Crystal	Symmetry	System	Theory	Remark	Result
LuTaS4	C2/c	+1.5% uniaxial strain along [001], other dimensions held	HSE06	without LO-TO splitting	highest optical phonon frequency at Γ 438 1/cm
orthorhombic Ta2VTiO8	Imm2, no. 44	-	WC	-	net magnetic moment μ 0.2 Bohr magnetons per atom
ZrP	R3m	-	LDA	-	ρ0λ within the basal plane 35.95 10⁻¹⁶ Ω m²; ρ0 × λ (∥ c) 79.89 10⁻¹⁶ Ω m²
monoclinic CaC2N2Se2	C2/c, no. 15	+3.6% uniaxial strain along [010], other dimensions held	optPBE-vdW	-	elastic strain energy 3.904 meV per atom; uniaxial normal stress (compression negative) 1.844 GPa
CrMo2Os6Si3	Immm	-	PBEsol+DMFT	-	calculated VBM–CBM gap 0.0 eV
F	C2/m	at 4.5 GPa	r²SCAN+D3(BJ)	doubtful	mean atomic volume 11 Å^3/atom
tetragonal Al2GaCuCa	I4mm, no. 107	-	SCAN+rVV10	-	mean atomic volume 18 Å^3/atom
monoclinic Sc3Cd3P3SeS2	Cm, no. 8	-	rVV10+SOC	-	enthalpy of formation -0.9 eV per atom
AgGa3As2Te2	P-4m2	-	PET-OMAD-S (machine-learned potential)	-	GH 22.78 GPa; Young's modulus E in the Hill approximation 59.89 GPa; elastic stiffness constant C11 88.02 GPa; elastic stiffness constant C12 28.55 GPa; elastic stiffness constant C13 43.07 GPa; elastic stiffness constant C33 78.66 GPa
Si4C3Ge	Pmm2	+2% biaxial strain in the (001) plane, other dimensions held	rev-vdW-DF2	-	DOS within ~0.2 eV of EF 0.107 states/eV per atom; average in-plane normal stress (+ tensile, − compressive) 6.879 GPa
monoclinic Zn3MgHg2S4Se2	Pm, no. 6	-	MACE-MPA-0+D3(BJ) (machine-learned potential)	-	GH 17.61 GPa; Young's modulus E in the Hill approximation 48.07 GPa; maximum zone-centre phonon frequency ω_max of the modelled cell 341.4 1/cm; mixing enthalpy with respect to R3m HgZn2S2Se and R3m HgMg2S2Se 4.767 meV per atom; Poisson's ratio from the Hill-averaged bulk and shear moduli 0.365; polycrystalline longitudinal elastic wave velocity vl 3.890 km s⁻¹
Sr2AlNbO6	Fm-3m	+0.5% biaxial strain in the (110) plane	DD-r²SCANH	-	calculated VBM–CBM gap 5.4 eV
tetragonal Ga2ZnMgSr	I-4m2, no. 119	at 4 GPa	HSE06	-	calculated VBM–CBM gap 0.0 eV
orthorhombic Ag4AuPd3Sc4	Imm2, no. 44	-	HSEsol	-	calculated VBM–CBM gap 0.0 eV
trigonal SnNiAuPd	P3m1, no. 156	-	r2SCAN	-	electron-phonon resistivity at 300 K 15 μΩ-cm
YZrPtPd	F-43m	-	vdW-DF2	-	mean atomic volume 22 Å^3/atom
TiZnGa2	P4/mmm	-	HSE06	-	enthalpy of formation -0.4 eV per atom
InGa3As4	P3m1	-	GFN1-xTB (tight binding)	-	mean atomic volume 24 Å^3/atom
ZrTi2SnS8	P2/m	+0.75% biaxial strain in the (001) plane	rVV10	without LO-TO splitting	highest optical phonon frequency at Γ 346 1/cm
hexagonal SnV4N2O	P-6m2, no. 187	-	PBEsol	-	enthalpy of formation -1.1 eV per atom
tetragonal CuLa2Ba	P4mm, no. 99	on the lattice of BaLa2Ag	LDA (VWN)	-	DOS within ~0.2 eV of EF 1.416 states/eV per atom; average band velocity magnitude at EF 2.531 10⁵ m/s
Na4H2O2BrCl	Pm	-	r²SCAN+D4	doubtful	hole eff. mass (directional harmonic avg.) 1.236 m0
trigonal CoTiS2	P-31m, no. 162	-	WC	-	DOS within ~0.4 eV of EF 0.927 states/eV per atom; spin polarization ratio near the Fermi energy -2.06 %; maximum spin magnetic moment on a single atom 1.665 μB
HfTi2SiO8	Cmm2	at 4.5 GPa	PBEsol	-	mean atomic volume 10 Å^3/atom
orthorhombic Zn2La2Ba	Cmmm, no. 65	-	r2SCAN	-	lowest q = 0 optical phonon frequency ν_opt (minus sign if imaginary) 16.35 1/cm
rhombohedral AlNaS2	R-3m, no. 166	-	HSE06	-	lowest q = 0 optical phonon frequency ν_opt (minus sign if imaginary) -104.6 1/cm
cubic AgNb6Ta	Pm-3, no. 200	-	PBEsol	-	polycrystalline longitudinal elastic wave velocity vl 5.116 km s⁻¹; isotropic aggregate VS 2.391 km s⁻¹; θD from elastic constants 307.8 K
orthorhombic MoZr3	Immm, no. 71	-	HSE06	-	DOS within ~0.2 eV of EF 0.703 states/eV per atom; average band velocity magnitude at EF 4.505 10⁵ m/s
hexagonal InMg5	P-62m, no. 189	-	OFR2	-	mean atomic volume 22 Å^3/atom
rhombohedral HfSi6C2Ge5	R3m, no. 160	-	MACE-MPA-0 (machine-learned potential)	-	elastic stiffness constant C44 22.34 GPa; Poisson's ratio from the Hill-averaged bulk and shear moduli 0.346; polycrystalline longitudinal elastic wave velocity vl 5.199 km s⁻¹; isotropic aggregate VS 2.524 km s⁻¹; θD from elastic constants 316.1 K
monoclinic CoBa3O6	C2/m, no. 12	-	HSE06	doubtful	calculated VBM–CBM gap 0.3 eV
tetragonal InZrSc2	P4/mmm, no. 123	-	r2SCAN	-	unit-cell parameter a 3.343 angstrom; c 8.282 angstrom; mass density 5.308 g/cc; ⟨dNN⟩ 3.122 angstrom